{"formula": "LuNaPo₂", "sg": "#166", "case": "uniaxially strained by +2.4% along [112̄0], zero transverse strain", "xc": "DFT-PBEsol", "remark": "doubtful", "ε_∞ (isotropic average)": 9.368, "zero-frequency electronic refractive index (directional average)": 3.061}